Cd<sub>2</sub>GeSe<sub>4</sub> (space group I-42m) by LDA → electron effective mass 0.14 electron masses
Li4HgSb2 (space group R-3m) by r²SCAN (remark: doubtful) → electron effective mass 0.38 electron masses
ScInN<sub>2</sub> (space group R3m) by TM → electron effective mass 0.18 electron masses
Ag<sub>2</sub>HSeI (space group P2<sub>1</sub>/m) by r²SCAN → electron effective mass 0.23 electron masses
CsRbLi<sub>3</sub>I<sub>5</sub> (space group Cm) by PBEsol → electron effective mass 0.30 electron masses
MgHgIn<sub>2</sub>F<sub>10</sub> (space group P-1) by HSE06 → electron effective mass 0.53 electron masses
MgGeAs2 (space group Pna21) by rev-vdW-DF2 → electron effective mass 0.08 electron masses
CaAl<sub>2</sub>Se<sub>3</sub>S (space group Ccc2) by PBEsol → electron effective mass 0.43 electron masses